Computed values

| compound | system | functional | remark | net Ir growth per cycle (400 °C) [atoms/nm²] |
|---|---|---|---|---|
| thermal ALD of Ir on Ir(100) using sequential pulses of Ir(C2H4)2(acac), O3 and H2 | doses: 10 Pa for 2 s then 100 Pa for 10 s then 100 Pa for 10 s, with 5 s purges, acac: acetylacetonate | a mean-field microkinetic model on rev-vdW-DF2 (worse than guessing on published processes) | this model missed its lab check; the precursor already loosens a ligand as it lands; the model has no sink for the precursor's carbon, so any that stays limits growth; etching; that may be false, as this functional puts deposition too far uphill; the outcome rests on a by-product's vapour pressure, which is very unsure; etching may be this functional's error | -5.3 |